With a search for surface states (r2SCAN+rVV10), we obtain for ZnBe3Se4 [Pm] (remark: may differ on a face or cut of like energy) a computed part of the gap that surface states fill of 0.37 eV, a computed reach of filled surface states into the gap of 0.22 eV and a computed reach of empty surface states into the gap of 0.14 eV. With a search for surface states (r2SCAN+rVV10), we obtain for La3AsSe3 [R3c] (remark: may differ on a face or cut of like energy) a computed part of the gap that surface states fill of 0.00 eV, a computed reach of filled surface states into the gap of 0.00 eV and a computed reach of empty surface states into the gap of 0.00 eV. Calculations on wurtzite BeSe with a search for surface states (r2SCAN) (remark: may differ on a face or cut of like energy) yield a computed part of the gap that surface states fill of 0.29 eV, a computed reach of filled surface states into the gap of 0.00 eV and a computed reach of empty surface states into the gap of 0.29 eV. Calculations on Si2O3Cl2 [I-42d] with a search for surface states (r2SCAN+rVV10) yield a computed part of the gap that surface states fill of 0.07 eV, a computed reach of filled surface states into the gap of 0.07 eV and a computed reach of empty surface states into the gap of 0.00 eV. With a search for surface states (r2SCAN+rVV10), we obtain for RaIn2Te4 [Cccm] a computed part of the gap that surface states fill of 0.00 eV, a computed reach of filled surface states into the gap of 0.00 eV and a computed reach of empty surface states into the gap of 0.00 eV. Calculations on SrMg2As2 [P-3m1] (face: (0 1 1), atoms: as cut) with a search for surface states (r2SCAN) yield a computed part of the gap that surface states fill of 0.07 eV, a computed reach of filled surface states into the gap of 0.01 eV and a computed reach of empty surface states into the gap of 0.06 eV. Calculations on CuGaW2O8 [P2/c] with a search for surface states (r2SCAN) yield a computed part of the gap that surface states fill of 0.00 eV, a computed reach of filled surface states into the gap of 0.00 eV and a computed reach of empty surface states into the gap of 0.00 eV. Calculations on In2AlP3 [Imm2] with a search for surface states (r2SCAN) (remark: may differ on a face or cut of like energy) yield a computed part of the gap that surface states fill of 0.19 eV, a computed reach of filled surface states into the gap of 0.00 eV and a computed reach of empty surface states into the gap of 0.19 eV. Calculations on BaCu2SiTe4 [P3_121] with a search for surface states (r2SCAN) (remark: may differ on a face or cut of like energy) yield a computed part of the gap that surface states fill of 0.24 eV, a computed reach of filled surface states into the gap of 0.00 eV and a computed reach of empty surface states into the gap of 0.24 eV. With a search for surface states (r2SCAN), we obtain for beta-NaFeO2-type ZnGeN2 (remark: may differ on a face or cut of like energy) a computed part of the gap that surface states fill of 0.23 eV, a computed reach of filled surface states into the gap of 0.15 eV and a computed reach of empty surface states into the gap of 0.08 eV. Calculations on InPO4 [Pmn2_1] with a search for surface states (r2SCAN) yield a computed part of the gap that surface states fill of 0.52 eV, a computed reach of filled surface states into the gap of 0.52 eV and a computed reach of empty surface states into the gap of 0.00 eV. Calculations on Ga3AsSe3 [Pmm2] with a search for surface states (r2SCAN+rVV10) yield a computed part of the gap that surface states fill of 0.00 eV, a computed reach of filled surface states into the gap of 0.00 eV and a computed reach of empty surface states into the gap of 0.00 eV.